Calculated properties

a single Ti adatom on Zr(0001) by PBEsol => distance to the nearest Zr atom (at the easiest hop's saddle) 2.46 Å, height above the clean surface's outermost atom (at the easiest hop's saddle) 1.92 Å, magnitude of its Hirshfeld spin moment (at the easiest hop's saddle) 1.38 μB